Simulation summary

DFT-r2SCAN predicts that monoclinic lithium cerium yttrium selenide Li3CeY2Se6 in C2/m has a n(Ce 5d) per atom summed over filled states of 1.8, a n(Ce 4f) per atom summed over filled states of 1.2, an occupied Ce 4f band center relative to the valence band maximum of -0.25 eV, a n(Y 4d) per atom summed over filled states of 1.8, a n(Se 4p) per atom summed over filled states of 4.8 and an occupied Se 4p band center relative to the valence band maximum of -2.99 eV.

r2SCAN+rVV10 shifted to the HSE06 gap predicts that C10H10F6O in P-1 has a long-wavelength limit of the optical refractive index n∞ of 1.56, an electronic part of the relative permittivity (εel) of 2.45, an optical constant n at 589 nm of 1.58, a static electronic birefringence of 0.117, a birefringence at 589 nm of 0.126 and a reciprocal dispersive power of 54.